Simulation summary

Crystal & Space group & System & Functional & Result \\
\hline
ZnCd2SSe2 & Pm & neutral Zn interstitial, 48-atom host supercell & hybrid DFT (HSE06) & calculated widest gap near the Fermi level 1.017 eV; calculated gap between filled and empty levels 1.017 eV \\
In2ZnPd8 & C2/m & - & DFT-PBEsol & bulk modulus 169 GPa \\
AlAg2NaF6 & R-3 & neutral interstitial H, 30-atom host supercell & DFT (r2SCAN) & largest shift of a host atom 1.109 Å \\
SrCaSe4 & P4/nbm & - & DFT (r2SCAN) & volume 26 Å³ per atom \\